1. CH3CH2I adsorbed on Rh(111) precovered with 1.9 (Cp) per nm², 1.57 nm² cell: RPBE//rev-vdW-DF2 (remark: the same calculation in rev-vdW-DF2 missed its lab check on clean surfaces) adsorption energy ΔE_ads (exothermic negative) 0.13 eV
2. free-standing (001) slab of monoclinic (P21/c) HfO2 with 6 cation layers, p(2×1), clean surfaces, 2 Lu on Hf sites plus 1 O vacancy per 53 Å², dopants one cation layer below the surface: r2SCAN+rVV10 (remark: not checked against measurements; includes a move of the O vacancy to the surface; the k-mesh can miss a band edge; 4f levels left out) ionization potential (IP) at the face nearest the dopants 6.34 eV, ionization potential on the side away from the dopants 7.41 eV, depth of the conduction band minimum below the vacuum level of the face near the dopants 2.77 eV, EA (far face) 3.83 eV, calculated Eg (counting any surface states) 3.57 eV
3. SiO2 (amorphous, 4.1 surface OH per nm²), surface O atom (bonded to Si, and to Ge of the adsorbate; 0.3 Å below the adsorbate-free surface's top heavy atom; one of 2 alike) beside the adsorbed product of the step O-H* + O-GeH3* → (O)2GeH2* + H2 (earlier: Ge2H6 binds at O-H and loses GeH3 as GeH4; GeH3 = germyl), areal coverage of 0.69 per square nanometer: r2SCAN ΔSCF on r2SCAN+rVV10 geometries (remark: its lab check passed, but had no case like this; one small patch, and a learned potential made the glass; the surface is metastable, as it has a lower form; the product may have lower forms) O 1s BE (vs. E_vac of the adsorbate-free surface, one-point calibration to experiment) 537.80 eV, O 1s CLS relative to the substrate component -0.40 eV, initial-state contribution to the substrate-referenced oxygen 1s binding-energy shift -0.29 eV, final-state component of the O 1s CLS (referenced to the substrate line) -0.11 eV
4. pristine (111) facet of Ni, ordered monolayer of the carboxylic acid C13H26O2 (R-COOH → RCOO* + ½ H2, R = dodecyl): BEEF-vdW on rev-vdW-DF2 geometries (remark: not checked against measurements; a small difference, which magnifies errors) incremental reaction energy per added molecule (3.85 → 4.81 nm⁻², negative if exothermic) -1.3 eV, incremental reaction energy per added molecule (4.81 → 5.50 nm⁻², negative if exothermic) 0.0 eV
5. diamond cubic Si (space group Fd-3m), Bi on Si's site next to C on Si's site, in its lowest form at each charge: hybrid DFT (HSE06) charge-state transition level (+/0) referenced to the VBM 0.77 eV, pressure dependence of the (+1/0) level above EV, d(ET − EV)/dP 8 meV/GPa, pressure derivative of the (+1/0) level depth below the conduction-band minimum -26 meV/GPa
6. Pt(111) with one Pt atom 2.3 Å below the surface replaced by Sc: rev-vdW-DF2 h_Sc above the clean-surface top atomic plane -2.18 Å, displacement Δr of Sc from its nominal lattice site 0.13 Å, shortest Sc–Pt distance 2.74 Å, Bader charge on Sc 1.59 e, maximum relaxation distance of any host atom 0.06 Å
7. pristine β-Si3N4(0001), C atom (bonded to 3 H and N; C-N 1.49 Å) of intact adsorbed Hf(NEtMe)4, areal coverage of 0.67 per square nanometer: PBEsol ΔSCF on r2SCAN+rVV10 geometries (remark: its lab check passed, but had no case like this; the surface is metastable, as it has a lower form; partly dissociated, with a bond stretched by over 18%) C 1s BE (vs. E_vac of the adsorbate-free surface, one-point calibration to experiment) 290.40 eV
8. SiO2 on Si(110), O atom (bonded to 2 Si at 1.64 to 1.67 Å with an angle of 141°; 2.6 Å from the defect's centre; 0.4 Å into the Si from the interface) at a Si vacancy (charge -1; spin moment 1 μB; 2.9 Å into the Si from the interface) in a stack: PBEsol ΔSCF on HSE06 geometries (remark: atoms' shifts narrowly missed their lab check; one small model of the interface; the mean of any spin-split line; includes this model's interface dipole) O 1s CLS vs. mean BE inside defect-free a-SiO2 -1.33 eV
9. non-crystalline In–Ga–Zn oxide with [In]:[Ga]:[Zn] = 2:1:3, O atom (bonded to 2 In and 2 Zn; 2.61 Å from the defect) at an O vacancy holding one H (charge +1; as H on metal; the missing O was bonded to 3 In and 1 Zn; nearest metals In at 2.0 Å, In at 2.1 Å, Zn at 2.5 Å, In at 2.6 Å and Zn at 3.2 Å): HSE06 on r2SCAN geometries (remark: such values missed their lab check; a learned potential made the glass; the sign means little, as η is near 1) ¹⁷O quadrupole coupling constant (C_Q) -3.13 MHz
10. amorphous In-Zn mixed oxide with a molar In-to-Zn ratio of 1:5, Zn atom (bonded to 4 O; 3.26 Å from the defect) at interstitial H (charge +1; as a hydroxyl; nearest metals Zn at 2.4 Å, Zn at 2.6 Å, Zn at 2.6 Å, Zn at 2.8 Å and Zn at 2.9 Å): DFT (r2SCAN) (remark: such values missed their lab check; a learned potential made the glass; includes a lasting rearrangement of the glass) nuclear quadrupole coupling constant C_Q of ⁶⁷Zn 24.0 MHz, asymmetry parameter η of the electric field gradient tensor 0.80
11. amorphous In-Ga-Zn oxide (In:Ga:Zn = 1:2:1), Ga atom (bonded to 5 O at 1.87 to 2.05 Å), defect-free, quenched sample 7: DFT (r2SCAN) (remark: such values missed their lab check; a learned potential made the glass) gallium-71 quadrupolar coupling C_Q 9.2 MHz, asymmetry parameter η of the electric field gradient tensor 0.69
12. antipolar Pbca phase of ZrO2 with 3.12% of anion sites occupied by N and 1.56% of O sites left vacant for charge compensation, lattice-matched to the (001) plane of the polar phase at 0% biaxial strain, in its own lowest-energy orientation, Zr32O61N2 supercell: DFT (LDA) (remark: not checked against measurements) calculated Eg (counting any defect levels) 3.17 eV
13. diamond-cubic Ge (space group Fd-3m), substitutional Mo, at the measured lattice, charge 0, spin 1, about Td symmetry, nucleus: Ge with 3 Ge at 2.45 Å and 1 Mo at 2.49 Å, 2.49 Å from the atom with the most spin, mean of 4 alike: PBEsol on HSE06 geometries N↑ − N↓ in the atom's Voronoi cell 0.011 electrons
14. bare Au(111), ordered monolayer of the phosphonic acid C7H9O3P (R-PO(OH)2 → RPO3H* + ½ H2, R = benzyl), 3.92 molecules per nm², 2 per cell: rev-vdW-DF2 (remark: without the herringbone reconstruction) average number of bonds between adsorbate and surface, Nb 1.5 per molecule, average O–Au bond length (molecule–surface) 2.30 Å
15. gas-phase ion-pair formation e⁻ + GaCl2(NMe2) → GaCl2⁻ + NMe2⁺ (rearranged) + e⁻: ωB97M-V//ωB97X-D3(BJ) (remark: not checked against measurements) thermochemical threshold at 0 K 5.77 eV
16. bare Mo(100) following hydrogen adsorption, 10.1 × 10¹⁴ cm⁻² H added, reaction 1/2 H2(g) → H(surface), lateral cell area of 0.79 nm²: r2SCAN+rVV10 (remark: this method missed its lab check; r2SCAN+rVV10's magnetism here may be an artefact) mean differential reaction energy over the range from zero to this coverage -0.70 eV, mean energy change of the reaction on going from 7.6 nm⁻² to this coverage -0.66 eV
17. NbN (space group P-6m2), C(i) diffusion, stable configuration: substitutional C on the N sublattice plus the ejected N atom: DFT (r2SCAN) (remark: not checked against measurements) diffusion barrier in the (001) plane without zero-point correction 2.16 eV, (001) in-plane migration barrier with zero-point correction 2.10 eV
18. monoclinic HfO2 (space group P21/c), interstitial H next to interstitial O, net spin 1 μB at charge -2 and 0 μB at charge -3, in a metastable form at charge -3: hybrid DFT (HSE06) (remark: one charge is never the lowest (negative U); the pair isn't bound at some charges) charge-state transition level (2-/3-) referenced to the VBM 3.60 eV, charge-state transition level (2-/3-) under the CBM 2.12 eV
19. wurtzite ZnO (space group P63mc), In on Zn's site next to a vacancy of O, net spin 0 μB at charge +3 and 1 μB at charge +2, in a metastable form at charge +2: hybrid DFT (HSE06) (remark: one charge is never the lowest (negative U); the pair isn't bound at some charges; one vibration describes it poorly; from an extrapolated curve; such values missed their lab check) S (q = +2, from the q = +3 geometry) 77
20. alpha-Al2O3 (space group R-3c), C on O's site next to Zn on Al's site, charge -1, spin 1, about C1 symmetry: r2SCAN on HSE06 geometries (remark: such values missed their lab check; not corrected for spin contamination) spin-spin contribution to the zero-field splitting D 20918 MHz, unsigned ZFS E value (electron spin dipolar term only) 244 MHz
21. the reaction Si2Cl6* → 2 SiCl3* on Si-terminated tetragonal MoSi2(112) precovered with 6.5 Cl per nm², 1.24 nm² cell: RPBE//rev-vdW-DF2 (remark: the surface itself rearranges; the layer rearranges into a higher form than its reference, and a lower one may exist; may include a further rebuilding of the surface; a lower path, on which other bonds change too, may exist) ETS relative to the gas-phase reactant 5.90 eV
22. Cl on O's site in amorphous In-Ga-Zn oxide (In:Ga:Zn = 2:3:1), at an O site originally bonded to Ga at 1.84 Å, Ga at 1.87 Å, In at 2.07 Å: HISS (remark: a learned potential made the glass; not checked against measurements; one site in one model; one of its charges may have a lower form; the ion has left its site, so it's more like an interstitial near a neutral vacancy; includes a lasting rearrangement of the glass) charge-state transition level (+/-) under the CBM -0.16 eV
23. vacant O site with NH introduced, near the interface of amorphous Al2O3 on amorphous InGaZnO4, distance from interface 1 into the amorphous Al2O3: 0.6 Å: HISS (remark: one site in one model; a lower structure may be missing; the passivant doesn't stay bonded at the defect; its depth differs with its charge; not checked against measurements) NH binding energy Eb (vs. free radical, positive = bound, EF at a-InGaZnO4 midgap) 0.80 eV, binding energy of NH relative to the free radical (Fermi energy at the a-InGaZnO4 conduction-band minimum, positive if favourable) 4.36 eV
24. organosilicate glass (SiCOH) with CH2 as a quarter of its bridges (modelled as Si32C16O48H32), reaction Si-O + CH3OH → Si-OCH3 + H-O of one molecule with one Si-O bond, at one 1.62 Å bond picked as typical, with the attacked Si bonded to 4 O, and the leaving O to 2 Si at an angle of 128° to the bond: transition-state theory on r2SCAN+rVV10 (remark: not checked against measurements; the glass is a bond-switching model; may be several orders of magnitude too high; rough, as the saddle's unstable mode wasn't resolved; no tunnelling or back reaction) intrinsic rate constant at 25 °C with the molecule in place at the bond (log10 of the value in s⁻¹) -27.3, lg r at 25 °C (reaction frequency r per bond in s⁻¹, gas uptake equilibrated at 1 bar) -27.3